formula; theory; result
P for Ge in the film (site 6, with 5 Ti, 1 Ge and 1 Si as neighbours) at a contact of amorphous Ti0.50(Si,Ge)0.50 on Si0.5Ge0.5, wide sample 4; HSE06 (VASP, unrelaxed, spin: True); "segregation energy relative to the bulk -1.09 eV; Φ_Bn shift -0.003 eV"
As dopant occupying Si site 1 in plane 2 of an amorphous Ti0.50Si0.50 contact to Si (1 Ti and 4 Si nearest neighbors, sample 7); r²SCAN (VASP, relaxed, k points: 4); "segregation energy relative to the bulk -0.25 eV; Φ_Bn shift -0.159 eV; dopant-induced volume change ΔV 1.06 Å³"
antimony dopant replacing silicon at site 1 of atomic plane 4 (coordinated by 4 Si) at the interface between silicon and amorphous Ti0.33Si0.67, sample 3; HSE06 + SOC; "segregation energy relative to the bulk -0.39 eV; Φ_Bn shift -1.027 eV"
boron dopant replacing silicon at site 2 of atomic plane 4 (coordinated by 4 Si) at the interface between silicon and amorphous Ti0.50Si0.50, sample 22; HSE06 (VASP, unrelaxed); "segregation energy relative to the bulk -0.4 eV; Φ_Bn shift 1.097 eV"
Al for Si in the film (site 7, with 7 Ti and 3 Si as neighbours) at a contact of amorphous Ti0.50Si0.50 on Si, sample 6; r²SCAN (VASP, unrelaxed, k points: 4); "segregation energy relative to the bulk -1.01 eV; Φ_Bn shift 0.02 eV"
Ga dopant occupying Si site 3 in plane 1 of an amorphous Ti0.33Si0.67 contact to Si (1 Ti and 3 Si nearest neighbors, sample 4); HSE06 + SOC; "segregation energy relative to the bulk -1.20 eV; Φ_Bn shift 0.140 eV"
Si0.5Ge0.5/amorphous Ti0.33(Si,Ge)0.67 interface (sample 4) with Ga in place of Si at site 1 of layer 5 (neighboring atoms: 1 Ge and 3 Si); HSE06 + SOC; "segregation energy relative to the bulk -0.41 eV; Φ_Bn shift 1.002 eV"
Si0.5Ge0.5/amorphous Ti0.62(Si,Ge)0.38 interface (sample 1) with B in place of Si at site 2 of layer 4 (neighboring atoms: 2 Ge and 2 Si); HSE06 + SOC; "segregation energy relative to the bulk -0.35 eV; Φ_Bn shift 0.747 eV"
amorphous Ti0.50Si0.50 contact on Si (sample 23) with Sn at void site 1 of the film, next to 4 Ti and 5 Si atoms; r²SCAN (our DFT code, unrelaxed, spin orbit: False); "segregation energy relative to the bulk 0.88 eV; Φ_Bn shift -0.174 eV"
As for Si in the film (site 8, with 9 Ti as neighbours) at a contact of amorphous Ti0.62(Si,Ge)0.38 on Si0.5Ge0.5, sample 2; r²SCAN (VASP, unrelaxed); "segregation energy relative to the bulk -1.56 eV; Φ_Bn shift -0.01 eV"
P dopant occupying Si site 4 in plane 2 of an amorphous Ti0.33Si0.67 contact to Si (1 Ti and 4 Si nearest neighbors, sample 2); HSE06 + SOC; "segregation energy relative to the bulk -0.64 eV; Φ_Bn shift -0.186 eV"
substitutional P on Si site 4 (1 Ni, 2 Ge and 2 Si neighbors) in plane 2 of the amorphous Ni0.50(Si,Ge)0.50/Si0.5Ge0.5 interface (sample 4); r²SCAN (our DFT code, on VASP's structure, k points: 4); "segregation energy relative to the bulk -1.04 eV; Φ_Bn shift -0.105 eV"
Si0.5Ge0.5 contacted by amorphous Ti0.62(Si,Ge)0.38 (sample 2) with Al in place of Ge at site 4 of plane 4 (neighboring atoms: 2 Ge, 2 Si); HSE06 (our DFT code, unrelaxed, k points: 2); "segregation energy relative to the bulk -0.39 eV; Φ_Bn shift 0.720 eV"
indium dopant replacing silicon at site 2 of atomic plane 3 (coordinated by 4 Si) at the interface between silicon and amorphous Ti0.50Si0.50, sample 1; r²SCAN (VASP, relaxed, k points: 4, spin orbit: False); "segregation energy relative to the bulk -0.38 eV; Φ_Bn shift 0.360 eV; dopant-induced volume change ΔV 6.12 Å³"
S substituting for Si in plane 1 (site 3, 2 Ti, 2 Ge and 1 Si neighbors) of the amorphous Ti0.50(Si,Ge)0.50/Si0.5Ge0.5 interface (wide sample 3); HSE06 + SOC; "segregation energy relative to the bulk -2.94 eV; Φ_Bn shift 0.009 eV"